Calculated properties

Crystal & Case & Method & Remark & log10 γ (reaction probability per gas-phase collision with the surface, no blocking by the layer, 300 °C) \\
\hline
surface step HCOOH* → HCO* + OH* on Mo (321) precovered by 2.4 (Cp) per nm² & slab cell with a surface area of 1.67 nm² & harmonic transition-state theory on r²SCAN+rVV10//rev-vdW-DF2 & the same calculation in rev-vdW-DF2 missed its lab check on clean surfaces' barriers; the layer has a lower arrangement that the search missed; any barrier to entering the layer is left out & 0.0 \\
elementary step Ir(CH$_2$CHCH$_2$)(CO)$_3$* → Ir(CH$_2$CHCH)(CO)$_3$* + H* on CH$_2$CHCH$_2$-covered Ir(111) with 3.1 preadsorbed CH$_2$CHCH$_2$ per nm² & slab cell with a surface area of 1.61 nm² & harmonic transition-state theory on rev-vdW-DF2 & this method missed its lab check on clean surfaces' barriers; the barrier may be far too high, as the path may not begin at the reactant's lowest pose; may be too fast, as any rise to the separated fragments isn't counted & 0.0 \\
reaction Ru(CH3)Cp(CO)2* → RuCp(CO)2* + CH3* on Ru(0001) precovered with 10.1 O per nm² & slab cell with a surface area of 1.59 nm² & harmonic transition-state theory on optB88-vdW//rev-vdW-DF2 & the same calculation in rev-vdW-DF2 missed its lab check on clean surfaces' barriers; any barrier to entering the layer is left out; may be too fast, as any rise to the separated fragments isn't counted & -3.4 \\
reaction Rh(acac)(CO)$_2$* → Rh(CO)$_2$* + acac* on Rh(211) precovered with 5.6 CH$_3$ per nm² & 1.78 nm² cell, acac: acetylacetonate & harmonic transition-state theory on RPBE//rev-vdW-DF2 & may be too fast, as any rise to the separated fragments isn't counted & -19.9 \\
splitting of surface-bound SiH$_2$I$_2$ into surface-bound SiH$_2$I and I on the Ni/Si-terminated (111) face of NiSi already carrying 8.6 CO adsorbates per square nanometer & slab cell with a surface area of 1.16 nm² & harmonic transition-state theory on RPBE//rev-vdW-DF2 & the layer rearranges into a higher form than its reference, and a lower one may exist & -31.6 \\